DFT results

Calculations on Al substituting for Zn in SrAu2ZnSn (I-4m2) (1 in 5) with SevenNet-0 (machine-learned potential) yield a substitution energy of -0.03 eV. Calculations on Y substituting for La in La2PdCu3As4 (P-4m2) (1 in 8) with r²SCAN+SOC (remark: doubtful: it includes the strain energy of another functional's geometry) yield a substitution energy of 0.76 eV. With HSE06, we obtain for a Cl substitutional on O (site 2 of 4) in titanium tin oxide (Ti$_3$SnO$_8$) (#3) (1 in 32) a substitution energy of 4.08 eV. Calculations on an As substitutional on Ta in rock-salt TaC (1 in 27) with MACE-MPA-0 (machine-learned potential) yield a substitution energy of 5.29 eV.